First-principles data

Calculations on a neutral vacant magnesium site in tetragonal MgGa2Al2 intermetallic (I4/mmm, no. 139) (45-atom cell) with r2SCAN yield a mean outward shift of the defect site's first shell of neighbours of -0.007 Å and a largest shift of a host atom of 0.080 Å.

Calculations on a neutral Sn-on-Ge antisite (next to 4 Si) in Sn3Ge2Si7 (P3m1) (48-atom cell) with r2SCAN yield a mean outward shift of the defect site's first shell of neighbours of 0.119 Å and a largest shift of a host atom of 0.163 Å.

With r2SCAN, we obtain for a neutral silicon antisite on the nickel site in E-phase TiNiSi (24-atom cell) a mean outward shift of the defect site's first shell of neighbours of 0.016 Å and a largest shift of a host atom of 0.177 Å.

Calculations on a neutral vacant tungsten site (site 2 of 3) in trigonal ordered W1.5Mo0.5SiC3 (P3m1, no. 156) (48-atom cell) with r2SCAN yield a mean outward shift of the defect site's first shell of neighbours of 0.092 Å and a largest shift of a host atom of 0.186 Å.

Calculations on a neutral In vacancy (site 2 of 6) in In6NP2As3 (P1) (24-atom cell) with r2SCAN yield a mean outward shift of the defect site's first shell of neighbours of -0.198 Å and a largest shift of a host atom of 0.405 Å.

Calculations on a neutral Rh vacancy in Hf3Rh2NiGa3 (P31m) (27-atom cell) with r2SCAN yield a mean outward shift of the defect site's first shell of neighbours of -0.040 Å and a largest shift of a host atom of 0.081 Å.

Calculations on a neutral tin antisite on the calcium site (9-fold site) in tetragonal Ca5Sn2Sb (calcium tin antimonide) (I4/mcm, no. 140) (32-atom cell) with r2SCAN yield a mean outward shift of the defect site's first shell of neighbours of -0.081 Å and a largest shift of a host atom of 0.671 Å.

Calculations on a neutral silicon antisite on the gallium site (4-fold site) in orthorhombic La2Pd4Ga3Si (lanthanum palladium gallium silicide) (C222, no. 21) (30-atom cell) with r2SCAN yield a mean outward shift of the defect site's first shell of neighbours of -0.069 Å and a largest shift of a host atom of 0.069 Å.